Calculated properties

tetragonal Cu2CaO4 [#88] by HSE → high-frequency dielectric constant ε∞ 6.44, refractive index n 2.54, double refraction 0.589, sub-bandgap reflectance 0.189, electronic part of the polarisability (αel) 11.8 Å³ per formula unit
orthorhombic VSrKO4 [#62] by r²SCAN (remark: has imaginary modes) → high-frequency dielectric constant ε∞ 3.17, refractive index n 1.78, double refraction 0.020, sub-bandgap reflectance 0.079, electronic part of the polarisability (αel) 10.8 Å³ per formula unit, maximum polar-mode LO frequency ωLO 932 cm⁻¹
CuMg14NiO16 [P4/mmm] by HSE → high-frequency dielectric constant ε∞ 3.26, refractive index n 1.80, double refraction 0.042, sub-bandgap reflectance 0.082, electronic part of the polarisability (αel) 30.4 Å³ per formula unit
monoclinic Ba2AgP2O8 [#12] by r2SCAN and HSE06 → high-frequency dielectric constant ε∞ 3.05, ionic dielectric constant 4.01, refractive index n 1.75, double refraction 0.273, sub-bandgap reflectance 0.074, electronic part of the polarisability (αel) 21.1 Å³ per formula unit
CrN2 [P-6m2] by HSE → high-frequency dielectric constant ε∞ 20.5, refractive index n 4.53, double refraction 0.304, sub-bandgap reflectance 0.408, electronic part of the polarisability (αel) 4.83 Å³ per formula unit
orthorhombic Al4GaP5 [#44] by r²SCAN → high-frequency dielectric constant ε∞ 7.71, ionic dielectric constant 2.16, refractive index n 2.78, double refraction 0.004, sub-bandgap reflectance 0.221, electronic part of the polarisability (αel) 33.8 Å³ per formula unit
layered double perovskite MnBi2Cs4Cl12 by r2SCAN+U+rVV10 and HSE06 → high-frequency dielectric constant ε∞ 3.18, ionic dielectric constant 5.06, refractive index n 1.78, double refraction 0.001, sub-bandgap reflectance 0.079, electronic part of the polarisability (αel) 59.5 Å³ per formula unit
Cs2PtC2 [P-3m1] by HSE → high-frequency dielectric constant ε∞ 5.26, refractive index n 2.29, double refraction 1.080, sub-bandgap reflectance 0.154, electronic part of the polarisability (αel) 20.5 Å³ per formula unit
triclinic Cu3Ba2F12 [#2] by HSE → high-frequency dielectric constant ε∞ 15.1, refractive index n 3.89, double refraction 4.609, sub-bandgap reflectance 0.349, electronic part of the polarisability (αel) 43.9 Å³ per formula unit
La3BeInS7 [P63] by HSE → high-frequency dielectric constant ε∞ 6.15, refractive index n 2.48, double refraction 0.014, sub-bandgap reflectance 0.181, electronic part of the polarisability (αel) 42.2 Å³ per formula unit
tetragonal RuSrO4 [#141] by r2SCAN and HSE06 → high-frequency dielectric constant ε∞ 3.27, ionic dielectric constant 5.97, refractive index n 1.81, double refraction 0.128, sub-bandgap reflectance 0.083, electronic part of the polarisability (αel) 10.2 Å³ per formula unit
monoclinic WCuO3F2 [#11] by HSE → high-frequency dielectric constant ε∞ 3.49, refractive index n 1.87, double refraction 0.201, sub-bandgap reflectance 0.091, electronic part of the polarisability (αel) 9.62 Å³ per formula unit
rhombohedral PdFe2MgO6 [#146] by r2SCAN+U and HSE06 → high-frequency dielectric constant ε∞ 6.73, ionic dielectric constant 9.25, refractive index n 2.59, double refraction 0.062, sub-bandgap reflectance 0.197, electronic part of the polarisability (αel) 16.2 Å³ per formula unit
rhombohedral Sn2Ru3Ta2 [#160] by r²SCAN → high-frequency dielectric constant ε∞ 24.7, ionic dielectric constant 24.5, refractive index n 4.97, double refraction 0.159, sub-bandgap reflectance 0.442, electronic part of the polarisability (αel) 25.9 Å³ per formula unit
hexagonal Dy3Se4O12F [#186] by r²SCAN (remark: has imaginary modes) → high-frequency dielectric constant ε∞ 3.05, ionic dielectric constant 4.35, refractive index n 1.75, double refraction 0.021, sub-bandgap reflectance 0.074, electronic part of the polarisability (αel) 30.5 Å³ per formula unit
trigonal Ge2As2Se5 [#164] by r2SCAN and r2SCAN+rVV10 (remark: has imaginary modes) → high-frequency dielectric constant ε∞ 36.5, refractive index n 6.04, double refraction 1.880, sub-bandgap reflectance 0.513, electronic part of the polarisability (αel) 44.7 Å³ per formula unit, maximum polar-mode LO frequency ωLO 232 cm⁻¹
Rb2NiF4 [I4/mmm] by HSE → high-frequency dielectric constant ε∞ 2.20, refractive index n 1.48, double refraction 0.013, sub-bandgap reflectance 0.038, electronic part of the polarisability (αel) 7.83 Å³ per formula unit
Er3CuGeS7 [P63] by r²SCAN → high-frequency dielectric constant ε∞ 7.10, ionic dielectric constant 7.76, refractive index n 2.67, double refraction 0.030, sub-bandgap reflectance 0.206, electronic part of the polarisability (αel) 38.4 Å³ per formula unit
orthorhombic GeV2O4F2 [#62] by r2SCAN+U and HSE06 → high-frequency dielectric constant ε∞ 3.50, ionic dielectric constant 4.77, refractive index n 1.87, double refraction 0.037, sub-bandgap reflectance 0.092, electronic part of the polarisability (αel) 11.2 Å³ per formula unit
monoclinic MoLaSr2O6 [#12] by HSE → high-frequency dielectric constant ε∞ 4.36, refractive index n 2.09, double refraction 0.030, sub-bandgap reflectance 0.124, electronic part of the polarisability (αel) 19.0 Å³ per formula unit
Ba2Ag2SeSF2 [P4mm] by r²SCAN → high-frequency dielectric constant ε∞ 4.88, ionic dielectric constant 10.0, refractive index n 2.21, double refraction 0.252, sub-bandgap reflectance 0.142, electronic part of the polarisability (αel) 23.5 Å³ per formula unit
monoclinic Zn3GeTe2F6 [#5] by r²SCAN → high-frequency dielectric constant ε∞ 4.51, ionic dielectric constant 5.46, refractive index n 2.12, double refraction 0.263, sub-bandgap reflectance 0.130, electronic part of the polarisability (αel) 26.3 Å³ per formula unit
olivine FePO4 [Pnma] by r2SCAN+U and HSE06 → high-frequency dielectric constant ε∞ 3.56, ionic dielectric constant 6.31, refractive index n 1.89, double refraction 0.053, sub-bandgap reflectance 0.094, electronic part of the polarisability (αel) 7.56 Å³ per formula unit; vs measured: refractive index 1.91 (heterosite, at 589 nm, greatest principal value, natural mineral, may contain Mn)
rhombohedral CaSrTe2 [#166] by HSE → high-frequency dielectric constant ε∞ 5.57, refractive index n 2.36, double refraction 0.004, sub-bandgap reflectance 0.164, electronic part of the polarisability (αel) 19.8 Å³ per formula unit
monoclinic Nb8Cu2O21 [#12] by HSE → high-frequency dielectric constant ε∞ 6.03, refractive index n 2.45, double refraction 0.099, sub-bandgap reflectance 0.177, electronic part of the polarisability (αel) 51.0 Å³ per formula unit
monoclinic YGeF7 [#14] by HSE → high-frequency dielectric constant ε∞ 2.13, refractive index n 1.46, double refraction 0.007, sub-bandgap reflectance 0.035, electronic part of the polarisability (αel) 7.66 Å³ per formula unit
perovskite ZrCaS3 [#62] by r²SCAN → high-frequency dielectric constant ε∞ 8.17, ionic dielectric constant 37.4, refractive index n 2.86, double refraction 0.115, sub-bandgap reflectance 0.232, electronic part of the polarisability (αel) 18.7 Å³ per formula unit
orthorhombic SnGa2GeS6 [#43] by r2SCAN and r2SCAN+rVV10 → high-frequency dielectric constant ε∞ 6.16, refractive index n 2.48, double refraction 0.263, sub-bandgap reflectance 0.181, electronic part of the polarisability (αel) 35.6 Å³ per formula unit, maximum polar-mode LO frequency ωLO 423 cm⁻¹
orthorhombic TiHfO4 [#65] by r²SCAN (remark: has imaginary modes) → high-frequency dielectric constant ε∞ 5.60, refractive index n 2.37, double refraction 0.239, sub-bandgap reflectance 0.165, electronic part of the polarisability (αel) 9.94 Å³ per formula unit, maximum polar-mode LO frequency ωLO 799 cm⁻¹; vs measured: TiHfO4 (orthorhombic, Pbcn): refractive index 2.08 (film, at 550 nm, as deposited, XPS Hf:Ti 0.48:0.52)
tetragonal ZrCaO3 [#140] by HSE → high-frequency dielectric constant ε∞ 4.01, refractive index n 2.00, double refraction 0.034, sub-bandgap reflectance 0.112, electronic part of the polarisability (αel) 7.88 Å³ per formula unit; vs measured: ZrCaO3 (orthorhombic perovskite, Pnma): refractive index 2.05 (at 589 nm, least principal value)
27H-SiC [#156] by r²SCAN → high-frequency dielectric constant ε∞ 6.61, ionic dielectric constant 3.32, refractive index n 2.57, double refraction 0.041, sub-bandgap reflectance 0.194, electronic part of the polarisability (αel) 3.21 Å³ per formula unit; vs measured: SiC (6H, P63mc): refractive index 2.6 (visible range); SiC (phase not stated): size of the birefringence 0.043 (single crystal, at 589 nm); SiC (α): electronic permittivity 6.7 (from n squared)
rhombohedral BiY3O6 [#148] by r²SCAN → high-frequency dielectric constant ε∞ 4.35, ionic dielectric constant 21.7, refractive index n 2.09, double refraction 0.020, sub-bandgap reflectance 0.124, electronic part of the polarisability (αel) 19.6 Å³ per formula unit